Relaxed structures from a DFT study of Ge on Sb's site at the Ga core of the 90° Shockley partial in GaSb (F-43m)

They can include metastable forms and reference structures, such as a clean host or a free molecule. Learned potentials proposed many of the starting structures, and made any amorphous part.

The defect in the dipole's cell (Ga288GeSb287, charge +1), relaxed in r2SCAN:
576
Lattice="21.2393 -21.3152 0.0118 23.7565 21.3152 -0.032 0 0 17.3492" pbc="T T T"
Sb 22.121 -18.202 0.013
Ga 24.599 -17.304 0.014
Sb 16.972 -14.632 0.011
Sb 24.487 -14.648 0.01
Ga 19.481 -13.742 0.013
Ga 26.955 -13.717 0.005
Sb 11.884 -11.089 0.021
Sb 19.442 -11.078 0.009
Sb 26.919 -11.076 0.001
Ga 21.952 -10.198 0.006
Sb 29.426 -7.566 -0.004
Sb 21.982 -7.537 0.006
Ga 24.49 -6.651 0.002
Ga 31.918 -6.707 0.017
Ga 9.315 -6.61 0.016
Ga 16.98 -6.616 0.005
Sb 31.965 -4.055 0.016
Sb 17.09 -3.952 0.021
Sb 24.607 -3.99 0.002
Sb 9.232 -3.94 0.016
Ga 4.153 -3.1 0.017
Ga 19.64 -3.095 -0.005
Ga 27.117 -3.096 -0.006
Sb 19.97 -0.447 0.031
Ga 1.233 0.454 0.032
Ga 22.489 0.458 -0.009
Sb 22.851 3.103 -0.002
Sb 38.349 3.064 0.005
Sb 15.527 3.189 0.012
Ga 17.995 4.046 0.01
Ga 25.375 4.012 -0.005
Ga 40.845 4.022 -0.01
Sb 33.099 6.608 0.023
Sb 18.075 6.681 0.007
Sb 25.502 6.67 -0.002
Ga 35.628 7.53 -0.006
Ga 20.556 7.563 -0.002
Ga 28.024 7.551 0.001
Sb 13.127 10.173 -0.013
Sb 20.58 10.21 0.002
Sb 28.068 10.217 -0.002
Ga 15.612 11.037 0.026
Ga 23.066 11.11 -0.007
Ga 30.586 11.104 0.012
Sb 23.027 13.767 -0.01
Sb 30.564 13.777 -0.005
Ga 18.057 14.569 -0.015
Ga 25.52 14.659 -0.012
Sb 25.412 17.318 -0.019
Ga 20.404 18.182 -0.017
Sb 3.777 -0.444 0.096
Ga 8.626 0.445 0.086
Ga 33.073 3.913 0.068
Sb 15.585 13.676 0.067
Ga 34.465 -3.263 0.188
Ga 15.075 0.607 0.434
Sb 34.985 -0.682 0.696
Ga 12.719 0.637 1.374
Sb 37.625 -0.66 1.918
Sb 13.268 -3.83 2.008
Sb 11.882 3.127 2.037
Sb 30.628 -11.103 2.148
Ga 13.181 -6.522 2.094
Ga 15.871 -2.852 2.131
Sb 31.101 -0.499 2.119
Sb 23.715 -0.44 2.148
Ga 26.267 0.462 2.09
Ga 42.514 0.474 2.138
Ga 7.037 4.056 2.128
Ga 14.301 4.118 2.143
Ga 9.421 7.583 2.104
Ga 24.125 18.195 2.147
Sb 18.387 -18.189 2.178
Ga 20.879 -17.288 2.182
Sb 20.75 -14.634 2.177
Sb 28.189 -14.621 2.156
Ga 15.656 -13.786 2.179
Ga 23.244 -13.75 2.174
Sb 15.651 -11.096 2.171
Sb 23.199 -11.094 2.17
Ga 33.129 -10.294 2.162
Ga 10.626 -10.152 2.192
Ga 18.174 -10.195 2.179
Ga 25.69 -10.2 2.173
Sb 33.115 -7.666 2.166
Sb 10.644 -7.452 2.179
Sb 18.21 -7.52 2.184
Sb 25.713 -7.548 2.169
Ga 28.208 -6.673 2.162
Ga 20.737 -6.644 2.175
Sb 5.46 -3.965 2.193
Sb 20.854 -3.981 2.181
Sb 28.301 -4.017 2.162
Ga 38.004 -3.275 2.168
Ga 30.795 -3.158 2.187
Ga 23.382 -3.091 2.166
Ga 7.972 -3.023 2.225
Ga 18.685 0.395 2.186
Ga 5.089 0.461 2.246
Sb 4.598 3.104 2.172
Sb 19.136 3.055 2.17
Sb 26.634 3.108 2.15
Ga 36.934 3.864 2.166
Ga 21.623 3.985 2.165
Ga 29.205 3.97 2.158
Sb 21.762 6.646 2.166
Sb 29.297 6.645 2.161
Sb 36.885 6.575 2.156
Sb 14.354 6.736 2.172
Ga 16.85 7.547 2.175
Ga 31.842 7.51 2.204
Ga 24.258 7.557 2.165
Sb 16.855 10.184 2.19
Sb 24.306 10.22 2.165
Sb 31.873 10.207 2.178
Ga 19.333 11.08 2.171
Ga 26.811 11.116 2.164
Sb 19.292 13.729 2.17
Sb 26.791 13.781 2.16
Ga 21.767 14.634 2.16
Ga 29.3 14.684 2.166
Sb 21.654 17.29 2.15
Sb 23.778 20.855 2.157
Ga 35.589 -6.82 2.275
Ge 16.367 -0.42 2.26
Sb 34.287 3.011 2.29
Sb 35.56 -4.188 2.375
Sb 7.683 -0.359 2.411
Ga 33.546 0.445 2.611
Sb 12.718 -0.386 3.913
Ga 12.073 -2.973 4.216
Sb 41.228 -0.463 4.245
Ga 29.867 0.447 4.239
Ga 38.653 0.455 4.199
Ga 10.683 4.101 4.227
Sb 24.479 -14.651 4.344
Sb 16.969 -14.644 4.342
Ga 19.48 -13.753 4.343
Ga 26.96 -13.766 4.339
Sb 19.445 -11.09 4.34
Sb 26.906 -11.12 4.337
Ga 29.389 -10.255 4.322
Ga 21.954 -10.208 4.339
Ga 14.395 -10.147 4.328
Sb 29.381 -7.622 4.329
Sb 14.414 -7.451 4.299
Sb 21.987 -7.548 4.335
Ga 31.882 -6.854 4.334
Ga 24.489 -6.653 4.335
Ga 16.954 -6.573 4.34
Sb 31.881 -4.236 4.33
Sb 24.605 -3.996 4.328
Sb 17.032 -3.895 4.329
Ga 19.604 -3.07 4.347
Ga 27.11 -3.106 4.327
Sb 27.377 -0.452 4.298
Ga 15.266 0.365 4.291
Ga 1.252 0.463 4.327
Ga 22.496 0.455 4.342
Sb 15.456 3.071 4.281
Sb 22.862 3.104 4.328
Sb 38.319 3.099 4.319
Sb 8.211 3.218 4.325
Ga 17.929 3.978 4.322
Ga 25.388 4.007 4.32
Ga 40.842 4.01 4.307
Sb 18.044 6.634 4.341
Sb 10.657 6.73 4.261
Sb 25.516 6.672 4.326
Ga 20.53 7.529 4.332
Ga 35.629 7.514 4.334
Ga 13.134 7.588 4.337
Ga 28.039 7.563 4.325
Sb 13.122 10.213 4.342
Sb 20.566 10.183 4.334
Sb 28.09 10.237 4.327
Ga 23.052 11.092 4.333
Ga 30.613 11.146 4.336
Sb 23.015 13.751 4.33
Sb 30.624 13.835 4.327
Ga 18.057 14.592 4.347
Ga 25.507 14.643 4.326
Sb 25.39 17.301 4.318
Ga 20.411 18.199 4.314
Sb 22.127 -18.199 4.35
Ga 24.605 -17.301 4.352
Sb 11.884 -11.099 4.353
Ga 9.391 -6.498 4.356
Sb 39.218 -4.073 4.362
Sb 9.414 -3.789 4.358
Ga 4.122 -3.116 4.35
Sb 3.763 -0.456 4.35
Sb 19.937 -0.421 4.381
Sb 30.433 3.064 4.355
Sb 33.093 6.598 4.404
Ga 15.622 11.026 4.367
Sb 15.605 13.655 4.406
Ga 34.29 -3.291 4.542
Ga 33.055 3.9 4.464
Ga 8.806 0.651 4.677
Sb 33.799 -0.696 5.066
Ga 11.094 0.639 5.701
Sb 31.146 -0.672 6.259
Sb 37.667 -0.505 6.432
Ga 42.494 0.46 6.418
Sb 11.829 3.134 6.379
Ga 9.429 7.573 6.447
Sb 18.359 -18.2 6.513
Ga 20.858 -17.302 6.517
Sb 20.737 -14.645 6.517
Sb 28.188 -14.614 6.523
Ga 23.234 -13.763 6.515
Ga 15.703 -13.735 6.51
Sb 15.674 -11.063 6.493
Sb 23.188 -11.106 6.511
Sb 30.631 -11.106 6.49
Ga 33.12 -10.259 6.522
Ga 10.625 -10.164 6.521
Ga 18.193 -10.181 6.503
Ga 25.679 -10.218 6.503
Sb 25.696 -7.568 6.505
Sb 33.111 -7.631 6.53
Sb 10.638 -7.468 6.521
Sb 18.225 -7.515 6.492
Ga 28.19 -6.712 6.501
Ga 20.75 -6.647 6.501
Ga 13.172 -6.545 6.489
Sb 28.251 -4.067 6.502
Sb 5.433 -3.999 6.51
Sb 20.875 -3.988 6.494
Sb 13.223 -3.853 6.473
Ga 30.741 -3.274 6.479
Ga 37.963 -3.171 6.509
Ga 23.4 -3.095 6.499
Ga 7.931 -3.05 6.506
Ga 15.822 -2.998 6.541
Sb 23.73 -0.446 6.499
Ga 26.243 0.48 6.485
Sb 4.596 3.118 6.51
Sb 19.127 3.088 6.503
Sb 26.613 3.122 6.499
Ga 14.318 3.987 6.455
Ga 21.634 3.985 6.495
Ga 29.165 4.006 6.493
Ga 37.04 3.993 6.526
Ga 7.049 4.066 6.519
Sb 14.337 6.642 6.484
Sb 21.762 6.648 6.501
Sb 29.281 6.671 6.503
Sb 36.95 6.662 6.501
Ga 16.822 7.517 6.509
Ga 24.263 7.547 6.496
Ga 31.818 7.547 6.54
Sb 16.847 10.161 6.532
Sb 24.305 10.208 6.499
Sb 31.862 10.228 6.514
Ga 19.33 11.054 6.503
Ga 26.81 11.098 6.497
Sb 19.302 13.702 6.5
Sb 26.78 13.761 6.493
Ga 21.767 14.642 6.496
Ga 29.286 14.655 6.49
Sb 21.658 17.303 6.488
Ga 24.132 18.207 6.487
Sb 23.802 20.871 6.463
Ga 35.597 -6.807 6.58
Sb 35.568 -4.175 6.649
Sb 7.347 -0.432 6.61
Ga 18.673 0.442 6.573
Ga 4.865 0.458 6.553
Sb 34.52 3.063 6.634
Sb 16.069 -0.337 6.715
Ga 35.239 0.49 6.944
Sb 11.063 -0.413 8.216
Ga 11.725 -3.009 8.548
Ga 30.129 0.451 8.54
Sb 14.446 -7.508 8.637
Sb 27.541 -0.454 8.587
Sb 41.388 -0.465 8.626
Ga 38.904 0.437 8.552
Sb 30.47 3.093 8.634
Ga 10.691 4.082 8.56
Sb 10.65 6.71 8.615
Ga 13.138 7.544 8.648
Sb 22.119 -18.202 8.687
Ga 24.598 -17.305 8.687
Sb 16.972 -14.632 8.685
Sb 24.487 -14.648 8.684
Ga 19.481 -13.741 8.686
Ga 26.955 -13.718 8.679
Sb 11.883 -11.092 8.694
Sb 19.442 -11.077 8.679
Sb 26.919 -11.076 8.676
Ga 14.405 -10.186 8.667
Ga 21.952 -10.199 8.679
Ga 29.413 -10.21 8.658
Sb 29.426 -7.565 8.671
Sb 21.982 -7.538 8.676
Ga 24.49 -6.651 8.675
Ga 31.919 -6.707 8.692
Ga 9.309 -6.619 8.689
Ga 16.984 -6.638 8.671
Sb 31.965 -4.055 8.69
Sb 39.209 -4.102 8.654
Sb 9.22 -3.952 8.692
Sb 17.105 -3.977 8.663
Sb 24.609 -3.989 8.673
Ga 4.152 -3.102 8.692
Ga 19.655 -3.105 8.671
Ga 27.119 -3.096 8.667
Sb 20.011 -0.457 8.671
Ga 1.234 0.455 8.706
Ga 22.521 0.459 8.655
Sb 8.269 3.111 8.662
Sb 22.856 3.106 8.669
Sb 38.349 3.065 8.679
Sb 15.525 3.231 8.677
Ga 33.072 3.912 8.742
Ga 25.38 4.013 8.669
Ga 40.846 4.023 8.665
Ga 18.003 4.052 8.671
Sb 33.098 6.607 8.697
Sb 18.073 6.686 8.68
Sb 25.503 6.67 8.672
Ga 28.025 7.55 8.676
Ga 35.628 7.528 8.668
Ga 20.557 7.564 8.671
Sb 13.128 10.174 8.659
Sb 20.58 10.212 8.677
Sb 28.067 10.214 8.673
Ga 15.613 11.039 8.699
Ga 23.066 11.11 8.667
Ga 30.584 11.1 8.686
Sb 15.586 13.678 8.741
Sb 23.027 13.767 8.665
Sb 30.56 13.771 8.67
Ga 18.057 14.57 8.66
Ga 25.52 14.658 8.663
Sb 25.411 17.317 8.656
Ga 20.405 18.183 8.658
Sb 3.777 -0.444 8.769
Ga 8.595 0.435 8.757
Ga 34.465 -3.262 8.862
Ga 14.956 0.668 8.995
Sb 34.984 -0.682 9.37
Ga 12.669 0.659 10.009
Sb 37.625 -0.659 10.592
Sb 13.233 -3.856 10.679
Sb 11.881 3.148 10.704
Sb 28.189 -14.621 10.831
Ga 23.244 -13.75 10.848
Sb 15.651 -11.1 10.845
Sb 23.199 -11.094 10.844
Sb 30.628 -11.103 10.823
Ga 33.13 -10.296 10.837
Ga 25.689 -10.199 10.846
Sb 33.115 -7.668 10.84
Sb 25.713 -7.547 10.843
Ga 20.74 -6.654 10.849
Ga 28.208 -6.672 10.837
Ga 13.177 -6.546 10.769
Sb 28.301 -4.015 10.837
Ga 38.004 -3.274 10.842
Ga 23.392 -3.092 10.84
Ga 15.861 -3.044 10.813
Sb 31.097 -0.498 10.794
Sb 23.728 -0.442 10.821
Ga 26.277 0.463 10.765
Ga 42.517 0.475 10.814
Sb 4.594 3.104 10.845
Sb 19.152 3.104 10.845
Sb 26.637 3.109 10.825
Ga 36.933 3.863 10.841
Ga 21.648 4.001 10.841
Ga 29.207 3.969 10.833
Ga 7.032 4.056 10.799
Ga 14.293 4.138 10.81
Sb 29.297 6.645 10.836
Sb 36.884 6.573 10.83
Sb 21.768 6.657 10.841
Sb 14.357 6.75 10.848
Ga 9.42 7.584 10.779
Ga 16.852 7.553 10.85
Ga 24.265 7.563 10.84
Sb 24.308 10.223 10.84
Ga 19.335 11.084 10.846
Ga 26.813 11.117 10.839
Sb 19.294 13.732 10.844
Sb 26.791 13.781 10.835
Ga 21.768 14.636 10.835
Ga 29.299 14.683 10.841
Sb 21.655 17.291 10.825
Ga 24.125 18.196 10.823
Sb 23.782 20.857 10.833
Sb 18.388 -18.188 10.853
Ga 20.878 -17.287 10.857
Sb 20.749 -14.633 10.852
Ga 15.656 -13.789 10.854
Ga 10.625 -10.159 10.867
Ga 18.175 -10.202 10.853
Sb 10.638 -7.461 10.854
Sb 18.213 -7.529 10.857
Ga 35.59 -6.82 10.95
Sb 5.458 -3.967 10.869
Sb 20.866 -3.989 10.855
Ga 30.796 -3.157 10.862
Ga 7.968 -3.025 10.903
Sb 16.41 -0.427 10.914
Ga 18.903 0.447 10.869
Ga 5.081 0.46 10.923
Ga 31.841 7.508 10.879
Sb 16.858 10.188 10.864
Sb 31.871 10.204 10.852
Sb 35.56 -4.188 11.05
Sb 34.286 3.01 10.965
Sb 7.668 -0.363 11.088
Ga 33.544 0.444 11.285
Sb 12.68 -0.376 12.546
Ga 12.079 -2.974 12.901
Sb 41.229 -0.463 12.919
Ga 29.867 0.448 12.917
Ga 38.653 0.454 12.874
Ga 10.675 4.099 12.901
Sb 10.658 6.729 12.935
Sb 22.127 -18.198 13.026
Ga 24.604 -17.299 13.026
Sb 24.479 -14.651 13.018
Sb 16.969 -14.645 13.018
Ga 19.48 -13.752 13.019
Ga 26.959 -13.764 13.013
Sb 11.883 -11.102 13.029
Sb 19.445 -11.09 13.018
Sb 26.905 -11.119 13.011
Ga 29.389 -10.255 12.997
Ga 14.394 -10.153 13.004
Ga 21.954 -10.209 13.014
Sb 29.381 -7.622 13.004
Sb 14.414 -7.459 12.977
Sb 21.987 -7.55 13.012
Ga 31.882 -6.854 13.008
Ga 24.49 -6.653 13.01
Ga 16.96 -6.603 13.023
Ga 9.392 -6.499 13.031
Sb 31.88 -4.236 13.005
Sb 39.218 -4.073 13.036
Sb 24.607 -3.996 13.006
Sb 17.051 -3.932 13.032
Sb 9.416 -3.787 13.032
Ga 4.122 -3.115 13.027
Ga 19.623 -3.084 13.02
Ga 27.111 -3.105 13.003
Sb 3.765 -0.455 13.032
Sb 27.376 -0.451 12.978
Ga 1.254 0.464 13.006
Ga 22.537 0.456 13.028
Sb 15.447 3.1 12.958
Sb 22.869 3.107 13.007
Sb 30.433 3.064 13.031
Sb 38.319 3.099 12.994
Sb 8.205 3.223 12.999
Ga 17.933 3.981 13.011
Ga 25.395 4.009 12.997
Ga 40.843 4.01 12.982
Sb 18.043 6.637 13.018
Sb 25.519 6.673 13.002
Ga 20.531 7.531 13.009
Ga 35.629 7.512 13.01
Ga 13.134 7.586 13.018
Ga 28.041 7.564 13
Sb 13.121 10.212 13.019
Sb 20.566 10.184 13.009
Sb 28.091 10.238 13.002
Ga 15.622 11.025 13.042
Ga 23.052 11.093 13.009
Ga 30.614 11.147 13.011
Sb 23.016 13.751 13.005
Sb 30.624 13.836 13.002
Ga 18.056 14.592 13.022
Ga 25.507 14.644 13.001
Sb 25.39 17.301 12.994
Ga 20.411 18.2 12.989
Sb 19.989 -0.436 13.09
Ga 15.166 0.427 13.072
Ga 33.055 3.9 13.14
Sb 33.092 6.596 13.08
Sb 15.605 13.654 13.081
Ga 34.29 -3.291 13.216
Ga 8.785 0.654 13.353
Sb 33.799 -0.696 13.74
Ga 11.071 0.645 14.359
Sb 31.147 -0.672 14.935
Sb 37.666 -0.505 15.107
Ga 42.493 0.459 15.093
Sb 11.826 3.132 15.053
Ga 9.43 7.57 15.123
Sb 23.801 20.871 15.138
Sb 18.36 -18.2 15.188
Ga 20.858 -17.302 15.192
Sb 20.737 -14.645 15.192
Sb 28.187 -14.611 15.198
Ga 23.234 -13.763 15.19
Ga 15.703 -13.736 15.185
Sb 15.674 -11.063 15.17
Sb 23.188 -11.106 15.187
Sb 30.631 -11.108 15.164
Ga 33.12 -10.26 15.199
Ga 10.625 -10.163 15.197
Ga 18.193 -10.183 15.184
Ga 25.679 -10.217 15.178
Sb 25.696 -7.568 15.181
Sb 33.11 -7.632 15.205
Sb 10.64 -7.467 15.196
Sb 18.226 -7.517 15.182
Ga 28.19 -6.711 15.176
Ga 20.751 -6.649 15.179
Ga 13.173 -6.545 15.166
Sb 28.251 -4.067 15.178
Sb 5.436 -3.997 15.185
Sb 20.876 -3.99 15.178
Sb 13.228 -3.852 15.154
Ga 30.741 -3.274 15.154
Ga 37.963 -3.172 15.184
Ga 23.4 -3.096 15.177
Ga 7.935 -3.049 15.183
Ga 15.827 -3.006 15.228
Sb 23.734 -0.447 15.196
Ga 4.87 0.462 15.235
Ga 26.245 0.48 15.169
Sb 4.596 3.12 15.185
Sb 19.125 3.087 15.187
Sb 26.615 3.122 15.177
Ga 14.316 3.981 15.152
Ga 21.634 3.986 15.173
Ga 29.166 4.007 15.169
Ga 37.04 3.992 15.201
Ga 7.046 4.07 15.195
Sb 14.337 6.637 15.167
Sb 21.762 6.648 15.177
Sb 29.282 6.671 15.179
Sb 36.951 6.662 15.177
Ga 16.822 7.515 15.189
Ga 24.264 7.548 15.171
Ga 31.818 7.548 15.215
Sb 16.846 10.159 15.208
Sb 24.306 10.209 15.174
Sb 31.863 10.229 15.189
Ga 19.329 11.053 15.178
Ga 26.811 11.099 15.172
Sb 19.301 13.701 15.175
Sb 26.781 13.763 15.167
Ga 21.766 14.642 15.171
Ga 29.288 14.656 15.166
Sb 21.657 17.302 15.162
Ga 24.131 18.207 15.162
Ga 35.597 -6.808 15.255
Sb 35.567 -4.176 15.323
Sb 7.355 -0.431 15.3
Ga 18.679 0.44 15.254
Sb 34.52 3.063 15.309
Sb 16.077 -0.349 15.424
Ga 35.239 0.489 15.618
Sb 11.108 -0.397 16.889
Ga 11.746 -3.002 17.242
Ga 38.903 0.436 17.227
Ga 30.131 0.451 17.217
Ga 10.701 4.075 17.247
Ga 14.406 -10.181 17.342
Ga 29.413 -10.211 17.332
Sb 14.447 -7.501 17.316
Sb 39.208 -4.103 17.329
Sb 27.543 -0.455 17.268
Sb 41.387 -0.466 17.3
Sb 8.27 3.116 17.337
Sb 30.471 3.094 17.309
Sb 10.65 6.705 17.29
Ga 13.138 7.542 17.328
